DFT results

compound & case & theory & remark & result \\
\hline
Ge (germanium) & B on a lattice site (BGe), charge -1, no free-carrier scattering, 1e20 defects/cm³ & PBEsol (partly with r2SCAN force constants) + T-matrix and Boltzmann transport & the same calculation in r2SCAN missed its lab check on dopants that give free carriers; from a small supercell, whose images affect the defect strongly; the host's gap nearly or wholly closes in this functional & κ$_L$ (300 K, defect mass perturbation only) 43.9 W/(m K); κ$_{lat}$ at room temperature with the defect modeled as a pure force-constant perturbation 44.0 W/(m K) \\
clean monoclinic ZrO$_2$(-111) surface & etch step CCl4(g) → CCl3 (near the surface, with no covalent bond to it) + Cl (on 1 Zr), where the CCl3 is held as a cation (CCl4 breaking its C-Cl bond), 1.33 nm² cell & r2SCAN+rVV10 & - & transition-state Bader charge of the reacting Zr atom 2.64 e; transition-state Bader charge of the reacting O atom -1.33 e; transition-state Bader charge of the reacting C atom 0.47 e; transition-state Bader charge of the reacting Cl atom -0.70 e \\
gas-phase reaction Ti(NMe2)2(OH)2 → Ti(NMe2)2(OH) + OH & - & ωB97M(2)//PBE0-D3(BJ) & not checked against measurements & bond dissociation enthalpy (BDE) at 298 K 473.2 kJ/mol \\
O-loss channel forming AsOF⁻ in DEA to gaseous AsO$_2$F & - & CCSD(T)//ωB97X-D3(BJ) & not checked against measurements & thermodynamic energy threshold E$_{thr}$ at 0 K 1.51 eV \\